r2SCAN+SOC gives Ca2LaY [P4mm] (remark: doubtful: it includes the strain energy of another functional's geometry) a formation energy from the elements of 0.05 eV/atom.
DFT-PBEsol gives Sc2Au3In [P-3m1] a formation energy from the elements of -0.74 eV/atom.
r2SCAN+D3(BJ) gives the (100) surface of PdAl3 [Pnma] (13.4 Å film) a WF of 4.11 eV.
DFT (LDA) gives a neutral C vacancy in KBC4N4 [I41/a] (40-atom host supercell) a computed largest energy gap near the Fermi level of 2.739 eV and a computed E_LUMO − E_HOMO of 2.739 eV.
HISS predicts that a neutral Br vacancy in a sheet of Cu2SnBr6 (36-atom host supercell) has an ionisation energy of 6.67 eV.
PET-MAD-S 1.6 (machine-learned potential) predicts that Pb substituting for Tl (site 1 of 2) in FrTl3I4 [Cmmm] (1 in 12) has a substitution energy E_sub of 1.12 eV.
DFT (LDA) gives ZnInPS [R3m] (remark: doubtful: it includes the strain energy of another functional's geometry) a formation energy from the elements of -0.50 eV/atom.
r2SCAN+rVV10 predicts that a neutral Mn self-interstitial in KMnCl3 [P21/m] (30-atom host supercell) (remark: not the ground state) has a net spin magnetization integrated over the cell of 33 Bohr magnetons and a largest atomic spin magnetic moment of 4.454 Bohr magnetons.
PET-OMAD-S (machine-learned potential) predicts that Ca5Pd4Au [P4/mmm] has a cell volume per atom of 21.2 Å^3/atom.
EV93 gives a neutral Zn vacancy (site 2 of 5) in RhZn15 [P312] (48-atom host supercell) a mean density of states in a window of roughly ±0.4 eV centred on EF of 0.262 states/eV per atom.
r2SCAN+rVV10 gives a neutral Sn-on-Te antisite (next to 3 Sn) in SnMoTe4 [P-6m2] (24-atom host supercell) an average outward breathing displacement of the defect's nearest neighbours of 0.034 angstrom and a largest displacement magnitude among host-lattice atoms of 0.400 angstrom.
DFT-HSE06 predicts that the (010) surface plane of PtPd5 [C2/m] (slab thickness = 12.4 Å) has a mean density of states in a window of roughly ±0.2 eV centred on EF of 1.258 states/eV per atom.
DFT-r2SCAN predicts that a neutral O interstitial in SrRh2O6 [P-31m] (27-atom cell, from the pure elements) has a formation energy E_f of 0.56 eV.
DFT-PBEsol predicts that a substitutional Pt impurity at the Fe site in Cr6MnFe [P4/mmm] (1/4 substitution) (remark: doubtful) has a substitution energy E_sub of 0.22 eV.
SevenNet-0 (machine-learned potential) predicts that Mg4MnNi7 [Cmm2] (close pair) has an E(pair) − E(isolated defects) of 0.319 eV.
vdW-DF-cx gives Pd3Ag [Pm-3m] (remark: doubtful) a mean Fermi velocity ⟨vF⟩ of 2.967 10⁵ m/s.
MS1 predicts that CsVS2 [C2/c] has a net magnetization of 0.00 Bohr magnetons per atom.
DFT-PBEsol gives a substitutional Hg impurity at the Al site in Zr6RhAl2 [P-62m] (1/6 substitution) a mean density of states in a window of roughly ±0.4 eV centred on EF of 1.040 states/eV per atom.
TASK gives YTaN2O [Pmc21] a mh* (harmonic average over directions) of 0.902 mₑ.
PET-OMat-S (machine-learned potential) predicts that the (110) surface plane of Y3ScIr4 [P4/mmm] (slab thickness = 9.3 Å) has a surface energy per unit area of 1.40 J m-2.
DFT-PBEsol gives Mg5PdCu4 [P4/mmm] a compression modulus of 81 GPa.
r2SCAN+rVV10 predicts that a neutral Ca vacancy in Ca2Ni3P4 [P-4m2] (36-atom cell) has a mean density of states in a window of roughly ±0.4 eV centred on EF of 0.527 states/eV per atom.
DFT (LDA) gives Zn3Se2Te [Cc] (remark: doubtful: it includes the strain energy of another functional's geometry) a formation energy from the elements of -0.57 eV/atom.
DFT-r2SCAN gives MgCd5Y3Ag3 [Imm2] a compression modulus of 69 GPa.